Computed values

PBE0-D3(BJ) gives the gas-phase reaction Al(CH3CH(CH2)CH3)F2 → Al(CH3)F2 + CH3CHCH2 (remark: the same calculation in ωB97M-V missed its lab check) a reaction enthalpy at 298 K of 89.8 kJ mol⁻¹ and an entropy change on reaction at a temperature of 298 K and a pressure of 1 bar of 185 J/(mol K). PW6B95-D3(BJ)//ωB97X-D3(BJ) gives the gas-phase protolysis NiCp2 + HI → NiCpI + CpH (remark: the same calculation in ωB97M-V missed its lab check on transition metals' reaction enthalpies) an enthalpy of reaction at 298 K of -9.8 kJ mol⁻¹. PBE0-D3(BJ)//ωB97X-D3(BJ) gives the gas-phase reaction Mo(MeCp)(CO)2(NO) + C6H5OH → Mo(OC6H5)(CO)2(NO) + MeCpH (second reactant: a molecular model of a phenolic hydroxyl; surface modeled: an oxidised carbon mask, or a resist; MeCpH: 1-methylcyclopentadiene) (remark: not checked against measurements; the new group bends back onto the metal, which a surface may not allow) an enthalpy of reaction at 298 K of 138.9 kJ mol⁻¹. ωB97M-V//ωB97X-D3(BJ) predicts that the abstraction TaBr5(g) + H(g) → TaBr4(g) + HBr(g) (remark: this method missed its lab check on transition metals' reaction enthalpies; strong spin-orbit coupling is left out) has an enthalpy of reaction at 298 K of -108.7 kJ mol⁻¹, a Gibbs free energy of reaction at 100 °C and 1 bar of -129.1 kJ mol⁻¹, a Gibbs free energy of reaction at 200 °C and 1 bar of -134.0 kJ mol⁻¹, a Gibbs free energy of reaction at 300 °C and 1 bar of -138.6 kJ mol⁻¹ and a Gibbs free energy of reaction at 400 °C and 1 bar of -142.8 kJ mol⁻¹. CCSD(T)//PBE0-D3(BJ) gives the gas-phase reaction WBr5 + SiH4 → WHBr4 + SiH3Br (remark: not checked against measurements; spin-orbit coupling is treated only roughly) a reaction enthalpy at 298 K of 5.8 kJ mol⁻¹. optB88-vdW//PBE0-D3(BJ) predicts that the gas-phase reaction AlH2(Me-amd) → AlH(Me-amd) + H (Me-amd: N,N'-dimethylacetamidinate) (remark: not checked against measurements) has a reaction enthalpy at 298 K of 356.0 kJ mol⁻¹. CCSD(T)//PBE0-D3(BJ) predicts that the gas-phase reaction AlH3 + H2S → AlH2(SH) + H2 (remark: not checked against measurements) has a reaction enthalpy at 298 K of -105.2 kJ mol⁻¹. PBE0-D3(BJ)//ωB97X-D3(BJ) gives the gas-phase proton-transfer reaction RhCl3 + HCOOH → Rh(HCOO)Cl2 + HCl (remark: the same calculation in ωB97M-V missed its lab check on transition metals' reaction enthalpies; a ground state's spin is unsure) an enthalpy of reaction at 298 K of -20.8 kJ mol⁻¹. PBE0-D3(BJ) predicts that the gas-phase reaction Ru(allyl)2(CO)2 + NH3 → Ru(allyl)(NH2)(CO)2 + propene (remark: not checked against measurements) has a reaction enthalpy at 298 K of 86.9 kJ mol⁻¹ and a reaction entropy at a temperature of 298 K and a pressure of 1 bar of 48 J/(mol K). PBE0-D3(BJ) predicts that the gas-phase reaction SiH3OC(CF3)(CHC(CF3)(O)) → SiH2OC(CF3)(CHC(CF3)(O)) + H has a reaction enthalpy at 298 K of 150.9 kJ mol⁻¹ and an entropy change on reaction at a temperature of 298 K and a pressure of 1 bar of 93 J/(mol K). PBE0-D3(BJ) gives the gas-phase reaction NbMe5 + NH3 → NbMe4(NH2) + CH4 (remark: not checked against measurements) a reaction enthalpy at 298 K of -99.0 kJ mol⁻¹ and a reaction entropy at a temperature of 298 K and a pressure of 1 bar of -12 J/(mol K). r2SCAN-D4//PBE0-D3(BJ) gives the gas-phase reaction CH3NH2 → CH2NH + H2 (remark: not checked against measurements) a reaction enthalpy at 298 K of 117.8 kJ mol⁻¹. PW6B95-D3(BJ)//ωB97X-D3(BJ) gives the gas-phase ligand exchange Hf(N(CH3)2)4 + BH3 → HfH(N(CH3)2)3 + BH2N(CH3)2 (remark: not checked against measurements) an enthalpy of reaction at 298 K of -78.9 kJ mol⁻¹. ωB97M(2)//PBE0-D3(BJ) predicts that the gas-phase reaction Ga(NiPr2)3 → Ga(NHiPr)(NiPr2)2 + propene (remark: not checked against measurements) has a reaction enthalpy at 298 K of 46.3 kJ mol⁻¹. CCSD(T)//PBE0-D3(BJ) gives the gas-phase reaction Ru(dmpd)2 → Ru(CH3C(CH2)CHC(CH2)CH2) + CH3C(CH2)CH2C(CH2)CH3 (dmpd: 2,4-dimethylpentadienyl) (remark: not checked against measurements) a reaction enthalpy at 298 K of 428.1 kJ mol⁻¹. CCSD(T)//PBE0-D3(BJ) predicts that the gas-phase reaction TeH(OtBu) → Te + tBuOH (remark: not checked against measurements; spin-orbit coupling is treated only roughly) has a reaction enthalpy at 298 K of 40.9 kJ mol⁻¹. ωB97M-V//PBE0-D3(BJ) predicts that the gas-phase reaction Pb(NEtMe)2 → Pb(NHMe)(NEtMe) + C2H4 (remark: not checked against measurements) has a reaction enthalpy at 298 K of 72.1 kJ mol⁻¹, a ΔG_rxn at 298 K and 1 bar of 19 kJ mol⁻¹, a ΔG_rxn at 500 K and 1 bar of -18 kJ mol⁻¹ and a ΔG_rxn at 700 K and 1 bar of -55 kJ mol⁻¹. ωB97M-V//PBE0-D3(BJ) in PySCF gives the gas-phase reaction AlBrI2 → AlI2 + Br (remark: not checked against measurements) a reaction enthalpy at 298 K of 398.2 kJ mol⁻¹. RPBE//PBE0-D3(BJ) predicts that the gas-phase reaction Ir(hfac)(CO)2 → Ir(CO)2 + hfac (hfac: hexafluoroacetylacetonate) (remark: not checked against measurements; spin-orbit coupling is treated only roughly) has a reaction enthalpy at 298 K of 393.2 kJ mol⁻¹. PBE0-D3(BJ) gives the gas-phase reaction Ti(N(CH3)2)4 → Ti(N(CH3)2)3 + N(CH3)2 (remark: not checked against measurements) a reaction enthalpy at 298 K of 316.2 kJ mol⁻¹ and an entropy change on reaction at a temperature of 298 K and a pressure of 1 bar of 189 J/(mol K). r2SCAN-D4//ωB97X-D3(BJ) predicts that the gas-phase formation of Zn(SiH3)Cl and HCl from ZnCl2 and SiH4 by silylation (remark: not checked against measurements) has an enthalpy of reaction at 298 K of 81.4 kJ mol⁻¹. CCSD(T)//PBE0-D3(BJ) gives the gas-phase reaction Sn(NMe2)4 → SnH(NMe2)3 + MeN=CH2 (remark: not checked against measurements) a reaction enthalpy at 298 K of 97.2 kJ mol⁻¹. PW6B95-D3(BJ)//ωB97X-D3(BJ) gives the gas-phase reaction H2O + Si(CH3)(OSiH3)3 → CH4 + Si(OH)(OSiH3)3 (second reactant: a molecular model of a methyl; surface modeled: a low-k organosilicate) (remark: not checked against measurements) an enthalpy of reaction at 298 K of -105.0 kJ mol⁻¹. CCSD(T)//ωB97X-D3(BJ) gives the gas-phase silylation Ti(N(CH3)2)2Cl2 + SiH4 → Ti(N(CH3)2)(SiH3)Cl2 + HN(CH3)2 (remark: not checked against measurements) an enthalpy of reaction at 298 K of 121.9 kJ mol⁻¹. ωB97M(2)//PBE0-D3(BJ) gives the gas-phase reaction SeEt2 + H2O → SeEt(OH) + C2H6 (remark: not checked against measurements) a reaction enthalpy at 298 K of 57.8 kJ mol⁻¹. CCSD(T)//PBE0-D3(BJ) gives the gas-phase reaction BH2OCH(CH2N(CH3)2)(CH3) → CH3CHCHN(CH3)CH3 + BH2OH (remark: not checked against measurements) a reaction enthalpy at 298 K of 90.3 kJ mol⁻¹. ωB97M-V//PBE0-D3(BJ) in PySCF gives the gas-phase reaction TaEtF4 → TaHF4 + C2H4 (remark: not checked against measurements) a reaction enthalpy at 298 K of 140.3 kJ mol⁻¹. r2SCAN-D4//PBE0-D3(BJ) gives the gas-phase reaction AlI3 + H2O → AlI2(OH) + HI (remark: not checked against measurements) a reaction enthalpy at 298 K of 5.9 kJ mol⁻¹. RPBE//PBE0-D3(BJ) gives the gas-phase reaction TaBr5 → TaBr4 + Br (remark: not checked against measurements) a reaction enthalpy at 298 K of 255.1 kJ mol⁻¹. ωB97M(2)//PBE0-D3(BJ) gives the gas-phase reaction TiCp(OMe)3 + H2O → Ti(OH)(OMe)3 + CpH (remark: not checked against measurements) a reaction enthalpy at 298 K of 19.9 kJ mol⁻¹. r2SCAN-D4//ωB97X-D3(BJ) predicts that the gas-phase ligand-exchange reaction BBr3 + Zn(C2H5)2 → BBr2CH2CH3 + Zn(C2H5)Br (remark: not checked against measurements) has an enthalpy of reaction at 298 K of -136.5 kJ mol⁻¹. ωB97M-V//ωB97X-D3(BJ) gives the gas-phase ligand-exchange reaction NbF5 + Al(CH3)2Cl → NbClF4 + Al(CH3)2F (remark: not checked against measurements) an enthalpy of reaction at 298 K of 8.2 kJ mol⁻¹, a Gibbs free energy of reaction at 100 °C and 1 bar of 4.4 kJ mol⁻¹, a Gibbs free energy of reaction at 200 °C and 1 bar of 3.4 kJ mol⁻¹, a Gibbs free energy of reaction at 300 °C and 1 bar of 2.5 kJ mol⁻¹ and a Gibbs free energy of reaction at 400 °C and 1 bar of 1.6 kJ mol⁻¹.